Calculations on [Au(C$_3$H$_4$N$_2$)$_2$(H$_2$O)$_2$]3+ in water (square planar, singlet, ligand bound by 2 ring N, protonated at ring N ×2; ligand, in any protonation state: pyrazole) with ωB97M-V/SMD//B3LYP-D4 with 12 explicit outer waters yield a sum of IAO charges on the outer-shell water molecules of 0.77 e. With rev-vdW-DF2, we obtain for a bilayer of GaSe-type Ga2SSe (Se-Ga-Ga-S from the bottom) on HfS2 in AbC AbbA stacking (site letters run upward, cations lowercase and anions uppercase, layers constrained to equal in-plane lattice constants) (remark: not checked against measurements) an electrostatic potential of the top vacuum region relative to the bottom one of -197.0 mV, an interlayer shear mode (SM) frequency for rigid layers of 15.3 cm⁻¹ and an interlayer breathing mode frequency in the rigid-layer approximation of 29.5 cm⁻¹. Calculations on an osmium-on-titanium substitution ($\mathrm{Os_{Ti}}$) in rutile titania (spin-polarized, total moment 0 μB at charge state +4 and 1 μB at charge state +3) with hybrid DFT (HSE06) (remark: an unsure charge correction; depends on the cell's size; such barriers missed their lab check, and real ones can be far lower) yield an E$_b$ (Marcus), electron capture, q = +4 of 1.09 eV. With r2SCAN+rVV10, we obtain for one N2 molecule in glassy GeSe (guest in the most stable position of one cell, its centre 2.8 Å from the nearest atom of the empty glass, nearest guest–host pair N–Se at 2.94 Å) (remark: not checked against measurements; a learned potential made the glass) an insertion energy (from the gas phase, negative when bound) of 0.29 eV and a zero-point correction to the dissolution energy of 0.04 eV. Calculations on an O atom (neighbours Ga at 1.82 Å (which has 4 O), In at 2.13 Å (6 O), In at 2.19 Å (6 O); 3.36 Å from the defect) at an O vacancy (charge +2; the missing O was bonded to 1 In and 2 Ga; nearest metals In at 2.3 Å, Ga at 2.3 Å, Ga at 2.4 Å, In at 2.9 Å and In at 3.4 Å) in amorphous In-Ga-Zn oxide (In:Ga:Zn = 3:2:1) with HSE06 ΔSCF on r2SCAN geometries (remark: not checked against measurements; a learned potential made the glass; includes a lasting rearrangement of the glass; without the cell's charged background, about 0.2 eV higher per unit of positive charge) yield an O 1s core-level binding energy shift relative to the O average in the defect-free film of -0.13 eV. Calculations on the vacancy-oxygen pair ($\mathrm{V_{N}}$–$\mathrm{O_{N}}$) in c-boron nitride (charge +1, spin 1/2, about Cs symmetry, nucleus: B with 4 N at 1.54 to 1.57 Å, 3.92 Å from the atom with the most spin, mean of 2 alike) with hybrid DFT (HSE06) (remark: this charge is never the stable one; in a test radical the isotropic part was over 25% off the all-electron value) yield a boron-11 hyperfine tensor eigenvalue closest to zero of 5.15 MHz, a principal ¹¹B hyperfine coupling constant with the second-largest absolute value of 5.52 MHz, a principal ¹¹B hyperfine coupling constant with the largest absolute value of 9.31 MHz and a core-polarization contribution to the ¹¹B isotropic hyperfine coupling constant of -1.00 MHz. Calculations on vacancy-mediated migration of lithium in RuSi (ruthenium monosilicide) (Pm$\bar{3}$m, cubic) (replacing ruthenium, with a ruthenium-site vacancy as its partner) with RPBE on r2SCAN geometries (remark: not checked against measurements; an upper bound; sensitive to the numerical settings; activation energies built on it missed their lab check) yield a migration energy for three-dimensional diffusion of 3.43 eV and a peak energy of the highest impurity–vacancy exchange step, measured from the most strongly bound impurity–vacancy pair of 1.63 eV. Calculations on gaseous c-C5F8 (name: octafluorocyclopentene) with binary-encounter-Bethe (BEB) theory on G0W0 levels//ωB97X-D3(BJ) (remark: not checked against measurements) yield a peak position of the electron-impact ionization cross section of 114 eV. With DFT (r2SCAN), we obtain for an O atom (bonded to 1 Ga and 2 Zn; 3.97 Å from the defect) at interstitial H (charge -1; as a hydroxyl; nearest metals Zn at 2.4 Å, Zn at 2.5 Å, Zn at 2.5 Å, Ga at 2.5 Å and Zn at 2.9 Å) in amorphous In-Ga-Zn oxide (In:Ga:Zn = 1:1:2) (remark: not checked against measurements; a learned potential made the glass; it may ionize in a larger cell; metals trap two of the electrons, and in HSE06 such forms are almost never as stable as charge +1; without the cell's charged background, about 0.2 eV higher per unit of positive charge; with the core hole its sign may differ) an O 1s BE shift (initial state only) vs. mean O BE of the defect-free film of -0.54 eV and an initial-state O 1s core-level binding energy shift relative to the same atom in the defect-free structure of 0.18 eV. With DFT (r2SCAN), we obtain for an excess Y atom in non-crystalline NbN (geometry-optimized from the largest cavities, site average) (remark: not checked against measurements; a learned potential made the glass; the glass settled further at some sites) a solution energy relative to bulk Y of -1.20 eV. With DFT (r2SCAN), we obtain for model 3 of the (Si2O)≡Si• dangling bond near the Si(001)/SiO$_2$ interface (0.7 Å into the Si from interface 2, total charge 0, reaction: Si-H + HF → Si-F + H2) (remark: one path at one site in one model; an end point may not be fully relaxed; the path dips below its end; the products have a lower arrangement; not checked against measurements) a product-state energy referenced to the isolated neutral passivated defect and gaseous HF of -0.24 eV. Calculations on Ni(acac)2 adsorbed on Al-terminated Ni2Al3(10-11) (acac: acetylacetonate) with rev-vdW-DF2 (remark: this method missed its lab check) yield a chemisorption or physisorption energy (negative if bound) of -5.51 eV and a formation energy referenced to solid Ni and gas-phase CH$_4$, H$_2$O and H$_2$ of 5.64 eV. Calculations on gaseous Ta((CH3)3CN)(N(CH3)2)2(CH3O) with ωB97X-D3(BJ) yield a dipole moment of 0.84 D. Calculations on V substituting for Si at an undissociated screw dislocation in SiC (silicon carbide) (F$\bar{4}$3m, cubic) (Burgers vector 1/2⟨110⟩, line along ⟨110⟩, core structure: glide set, reconstructed with a double period, one defect per 12.3 Å of line) with DFT (r2SCAN) yield a d$_{NN}$(V) at the dislocation core, q = 0 of 1.98 Å, a Loewdin partial charge of the vanadium atom at the dislocation core, for overall defect charge 0 of 1.13 e, a Hirshfeld-projected atomic moment of vanadium at the dislocation core for defect charge 0 of 0.97 Bohr magnetons, a distance from the dislocation core center to the most stable site, q = 0 of 2.0 Å and a ΔV/V (Voronoi) of its most favorable site in the clean core (q = 0) of 9.0 %. Calculations on gas-phase HfCl$_4$(AsH$_3$) fragmentation yielding HfCl$_4$ and AsH$_3$ with CCSD(T)//ωB97X-D3(BJ) (remark: not checked against measurements) yield a dissociation energy at 0 K of 0.27 eV. With DFT (r2SCAN), we obtain for an O atom (bonded to 1 Ga and 2 Zn; 3.85 Å from the defect) at an O vacancy holding two H (charge +2; as one H on metal and a hydroxyl; the missing O was bonded to 2 Ga and 1 Zn; nearest metals Zn at 1.7 Å, Ga at 1.8 Å, Ga at 3.0 Å, Ga at 3.1 Å and Ga at 3.6 Å) in amorphous gallium zinc oxide with an atomic Ga:Zn ratio of 1:1 (remark: such values missed their lab check; a learned potential made the glass; includes a lasting rearrangement of the glass) an electric quadrupole coupling constant C_Q of the O-17 nucleus of 4.83 MHz and an asymmetry parameter η of the electric field gradient tensor of 0.56. Calculations on an interstitial H atom near the interface of a HfSiO$_4$ layer on Si(001) (3.7 Å into the Si from interface 1, the upper (001) face of Si against HfSiO4, bonded to 2 Si at charge +1, bonded to 1 Si at charge -1, Fermi level at the VBM of Si, against H2 molecules) with HISS (remark: one site in one model; its depth differs with its charge; not checked against measurements) yield an E^f (q = +1) of 0.61 eV and an E^f (q = -1) of 1.79 eV. Calculations on a shorted metal-ferroelectric-metal structure of Pca2_1 HfO$_2$(001) with Re(0001) as top and bottom electrodes (8-cation-layer monodomain film, sharp interfaces, hcp Re electrodes strained to the film lattice, P referenced to cubic fluorite) with self-consistent HSE06 on r2SCAN+rVV10 geometries (remark: not checked against measurements; the electrode is strained by up to 5.3%; a hybrid is unreliable in the metal) yield an internal electric field along the film normal (positive along the polarization) of 8.5 MV/cm. With LAK on r2SCAN geometries, we obtain for an O atom (bonded to 2 In and 2 Ga; 3.58 Å from the defect) at an O vacancy (charge 0; the missing O was bonded to 3 In and 1 Ga; nearest metals Ga at 1.5 Å, In at 2.0 Å, In at 2.4 Å, In at 2.5 Å and Ga at 3.5 Å) in amorphous In-Ga oxide (In:Ga = 1:1) (remark: such values missed their lab check; a learned potential made the glass) an electric quadrupole coupling constant C_Q of the O-17 nucleus of -1.81 MHz. With harmonic transition-state theory on rev-vdW-DF2, we obtain for the elementary step H$_2$* → 2H* on Mo(321) with an I precoverage of 6.3 × 10¹⁴ atoms/cm² (1.11 nm² of surface per periodic cell) (remark: this method missed its lab check on clean surfaces' barriers; an adsorbed state may be short-lived; getting through the layer probably has a higher barrier; the saddle is mainly another motion than the bond's breaking) a decadic logarithm of the forward rate coefficient in s⁻¹ at 200 °C of 8.9, a decadic logarithm of the forward rate coefficient in s⁻¹ at 300 °C of 8.9 and a decadic logarithm of the forward rate coefficient in s⁻¹ at 400 °C of 9.0. With DFT (PBEsol), we obtain for a single O adatom on the Ru(10$\bar{1}$0) surface (remark: not checked against measurements) an adsorption energy relative to the free atom (negative = bound) of -6.303 eV. Calculations on the vacancy-carbon pair ($\mathrm{V_{As}}$–$\mathrm{C_{As}}$) in zincblende gallium(III) arsenide (F$\bar{4}$3m, cubic) (C1 geometry, q = 0) with PBEsol at r2SCAN's lattice yield an average C–Ga bond length (3 bonds of the defect C, 64-site supercell, single k-point) of 2.026 Å. With r2SCAN molecular dynamics, we obtain for the recoil ejection of AlF from the surface of OH-terminated a-Al$_2$O$_3$, reconstructed, with 5.4 F/nm² substituted for OH (outward normal recoil of the whole AlF group, 2 Al-O and 2 Al-F bonds to the surface, Al 1.39 Å below the highest atom, 1.11 nm² cell at 0 K) (remark: not checked against measurements; a learned potential made the glass) an estimated residual outward kinetic energy of AlF$_3$ after escape, for a recoil energy of 12.31 eV of 0.55 eV, an estimated residual outward kinetic energy of AlF$_3$ after escape, for a recoil energy of 12.99 eV of 1.34 eV and an estimated residual outward kinetic energy of AlF$_3$ after escape, for a recoil energy of 18.16 eV of 5.55 eV. With BEEF-vdW on rev-vdW-DF2 geometries, we obtain for an ordered monolayer of the alkyne C8H6 (R-C≡CH → RCC* + ½ H2, R = phenyl) on unfunctionalized NiAl(110) (4.33 × 10¹⁴ molecules/cm², 2 per cell) (remark: not checked against measurements) a ΔE$_{rxn}$ per molecule (vs uncoated surface + gas, negative if favourable) of -0.92 eV and a WF of the uncoated surface of 4.90 eV. Calculations on H(ads) on Mo$_3$Si(110) (Si termination, Mo precoverage 17.7 nm⁻²) (1.35 nm² of surface per periodic cell) with rev-vdW-DF2 yield a net charge of the adsorbed species by Bader analysis of -0.47 e, an adsorption-induced work function change of 0.10 eV and a highest harmonic vibrational frequency of the adsorbate of 1186 cm⁻¹. With r2SCAN+rVV10 on rescaled r2SCAN geometries, we obtain for the bound S–vacancy pair, with the vacancy on the Ru site, in RuO$_2$ (ruthenium oxide) (P4$_2$/mnm, tetragonal) (relative to the defect-free crystal, S adjacent to 3 O, H$_2$S as S source and H$_2$ as by-product, pure Ru as reservoir for the removed Ru) (remark: not checked against measurements; run without spin, though r2SCAN would give the crystal moments) an E$_{sol}$ (no ZPE) of 2.76 eV and a solution energy with zero-point vibrational energy (ZPVE) evaluated at the r2SCAN level of 2.72 eV. With DFT (r2SCAN), we obtain for an O atom (bonded to 2 In and 1 Ga; 2.59 Å from the defect) at interstitial H (charge -1; as a hydroxyl; nearest metals In at 2.5 Å, Ga at 2.7 Å, In at 2.8 Å, In at 2.8 Å and In at 3.1 Å) in amorphous indium gallium oxide with an atomic In:Ga ratio of 3:1 (remark: such values missed their lab check; a learned potential made the glass; metals trap two of the electrons, and in HSE06 such forms are almost never as stable as charge +1) an electric quadrupole coupling constant C_Q of the O-17 nucleus of 4.95 MHz and an asymmetry parameter η of the electric field gradient tensor of 0.77. Calculations on the O atom (of those within 4 Å) whose 1s level changes most at an O vacancy (charge +2) in amorphous phase of In-Ga-Zn-O with 1:3:6 cation stoichiometry with r2SCAN with a full core hole (remark: such values missed their lab check; a learned potential made the glass; some sites aren't minima in HSE06; most sites include a lasting rearrangement of the glass) yield a 37-site average of the O K-shell photoabsorption threshold E$_{th}$ (0.25 Mb crossing, 1 eV smearing, calibrated to the experimental ZnO peak position) of 532.11 eV, an O K-edge XANES onset energy (minimum across 37 sites, 0.25 Mb cross-section criterion, 1 eV broadening, energy scale aligned with the measured ZnO peak) of 530.95 eV, an O K-edge XANES onset energy (maximum across 37 sites, 0.25 Mb cross-section criterion, 1 eV broadening, energy scale aligned with the measured ZnO peak) of 532.74 eV, a variability (1 SD) of the O K-edge absorption threshold across 37 sites of 0.44 eV, an average O K-edge XAS onset for the 4 atoms with 2 Ga and 1 Zn nearest neighbors (σ$_{abs}$ = 0.25 Mb, 1 eV broadening, calibrated against the measured peak of ZnO) of 532.34 eV and an average O K-edge XAS onset for the 3 atoms with 2 Ga and 2 Zn nearest neighbors (σ$_{abs}$ = 0.25 Mb, 1 eV broadening, calibrated against the measured peak of ZnO) of 532.49 eV. Calculations on a Zn atom (bonded to 4 O; to 3 O without the defect; 2.41 Å from the defect) at interstitial H (charge -1; as a hydroxyl; nearest metals Zn at 2.4 Å, Zn at 2.4 Å, Zn at 2.7 Å, Zn at 2.8 Å and Zn at 2.9 Å) in amorphous indium zinc oxide with an atomic In:Zn ratio of 1:3 with LAK on r2SCAN geometries (remark: such values missed their lab check; a learned potential made the glass; it may ionize in a larger cell; metals trap two of the electrons, and in HSE06 such forms are almost never as stable as charge +1; includes a lasting rearrangement of the glass) yield a ⁶⁷Zn quadrupolar coupling constant C_Q of 29.0 MHz. With G0W0@ωB97X-D3(BJ)//ωB97X-D3(BJ), we obtain for gaseous FeBr2(CO) (name: dibromo(carbonyl)iron) (remark: not checked against measurements) a negative of the energy of occupied level 13 relative to vacuum, counted from the highest, degenerate levels grouped of 14.6 eV, a negative of the energy of occupied level 14 relative to vacuum, counted from the highest, degenerate levels grouped of 16.8 eV, a negative of the energy of occupied level 15 relative to vacuum, counted from the highest, degenerate levels grouped of 17.3 eV, a negative of the energy of occupied level 16 relative to vacuum, counted from the highest, degenerate levels grouped of 18.3 eV, a negative of the energy of occupied level 17 relative to vacuum, counted from the highest, degenerate levels grouped of 21.1 eV and a negative of the energy of occupied level 18 relative to vacuum, counted from the highest, degenerate levels grouped of 23.5 eV. Calculations on interstitial Ar in α-MoO3 (Pnma) with DD-RSH-CAM (remark: a lower state may be missing; the carriers may be the host's own; a charge may not be stable; the guest may have taken a host atom's site; a further charge may be stable; this method missed its lab check) yield a lower limit of the stable charge states of -1 e. Calculations on the vacancy-hafnium pair ($\mathrm{V_{O}}$–$\mathrm{Hf_{Y}}$) in cubic yttrium(III) oxide (charge 0, spin 1/2, on the Y site with 6 O at a mean 2.28 Å, about C1 symmetry, nucleus: O with 4 Y at 2.24 to 2.31 Å, 4.46 Å from the atom with the most spin) with r2SCAN on HSE06 geometries yield a ¹⁷O nuclear quadrupole coupling e²Qq/h of -0.84 MHz and a net unpaired spin inside the atomic Voronoi polyhedron of 0.036 electrons.